Simulation summary

Ru monomer at a close-packed step on Pd(100) / PBEsol (remark: the same calculation in r2SCAN+rVV10 missed its lab check on metal adatoms; one such structure, met by chance) / E_ads relative to the isolated atom, incorporated or surface-restructured configuration: -6.377 eV